Task: estimate the LAK on r2SCAN geometries result for an O atom (bonded to 2 In and 2 Zn; 2.78 Å from the defect) at interstitial H (charge +1; as a hydroxyl; nearest metals Zn at 2.2 Å, In at 2.5 Å, In at 2.6 Å, Ga at 2.6 Å and In at 2.7 Å) in a-InGaZnO4 (remark: such values missed their lab check; a learned potential made the glass).
Answer: C_Q (e²qQ/h) of ¹⁷O -3.29 MHz

Task: estimate the HSE06 (relaxed in HSE06) result for H at an interstitial site in a-In2O3 (Δμ = 0 relative to ½H2, E_F = CBM, sample 3 with 180 atoms) (remark: a learned potential made the glass; not checked against measurements).
Answer: formation energy of the most favorable site in the +1 charge state -1.71 eV and defect formation energy at the lowest-energy site (q = -1, only the hydride counted for q = -1) 1.28 eV

Q: What does r2SCAN+rVV10 give for single Cu atom on freestanding 1H-MoSe2 monolayer with one Se vacancy in the top Se layer (remark: not checked against measurements)?
A: The energy barrier for penetration through the sheet from above, measured from the landing site is 3.36 eV and the through-sheet diffusion barrier from below, starting at the landing site is 2.00 eV.

Q: What does HISS give for Cl at an interstitial site in a-Ga2O3 (site where it sits as a chloride ion in charge state -1, Cl bonded to two Ga atoms at 2.24 and 2.67 Å, E_F at the CBM, relative to ½Cl2) (remark: a learned potential made the glass; not checked against measurements; one site in one model)?
A: The energy required to form the defect in charge state -1 is -1.81 eV.

Q: What does r2SCAN+rVV10//rev-vdW-DF2 give for CH2C(O)CHC(CH)O adsorbed on Pt(111) (remark: the same calculation in rev-vdW-DF2 missed its lab check)?
A: The formation energy E_f with respect to gaseous CH4, H2O and H2 is 6.42 eV.

Q: What does r2SCAN on r2SCAN+rVV10 geometries give for a C atom (bonded to 2 H, O and C) of intact adsorbed EtOH on pristine copper (100) substrate (0.99 nm⁻² coverage)?
A: The ground-state q_Bader(C) is 0.44 e, the QTAIM charge of C in the presence of the core hole, including the hole's charge is -0.64 e and the ΔN_Bader of the adsorbate (core-hole state minus ground state, overestimates charge transfer) is 0.39.

Q: What does r2SCAN give for a dangling bond on an Al atom bonded to three N, near Si3N4/polar-Al0.25Ga0.75N interfaces (0.7 Å into the Al0.25Ga0.75N from interface 1, the metal face, (0001), of Al0.25Ga0.75N against Si3N4, total charge 0, reaction: Al• + H2 → Al-H + H) (remark: one path at one site in one model; the H2 is bound to the site; the released atom ends up bonded, not free; not checked against measurements)?
A: The E_TS − E_IS is 0.50 eV, the backward barrier is 1.22 eV and the reaction energy is -0.72 eV.

Task: estimate the TASK result for missing O atom near the interface of amorphous HfO2 with amorphous Al2O3 (z = 0.1 Å into amorphous Al2O3, with z = 0 at interface 1) (remark: one site in one model; shallow levels aren't counted; probably a metastable form; a lower structure may be missing).
Answer: stable charge state q at E_F = E_V (amorphous HfO2) 2 e